First-principles data

BaLaNO(112̄0) slab [R3m], 11.3 Å film by r2SCAN+rVV10 -> conduction band minimum below the vacuum level 1.1 eV
ordered Mg₀.₂₅Zn₀.₇₅S(010) slab [Cm], 5.8 Å film by r2SCAN+D3(BJ) -> conduction band minimum below the vacuum level 3.1 eV
In₄AlN₃P₂(112̄0) slab [R3m], 7.3 Å film by r2SCAN+rVV10 -> conduction band minimum below the vacuum level 4.4 eV
SrBeSbH [P3m1], (11-20) surface, 12.6 Å film by MS-PBEl -> conduction band minimum below the vacuum level 2.8 eV
cubic potassium germanium fluoride(110) slab, 8.7 Å film by r2SCAN+D3(BJ) -> conduction band minimum below the vacuum level 1.8 eV
CeCuOS(100) slab [P4/nmm], 3.8 Å film by HSE06 hybrid DFT -> conduction band minimum below the vacuum level 2.8 eV
cadmium(II) telluride(010) slab [Pbca], 13.8 Å film by r2SCAN meta-GGA -> conduction band minimum below the vacuum level 3.8 eV [observed: CdTe (zinc blende, F-43m): electron affinity 4.3 eV]
2H-tungsten(IV) telluride [P6₃/mmc], sheet, 3 layers by rev-vdW-DF2 -> conduction band minimum below the vacuum level 3.9 eV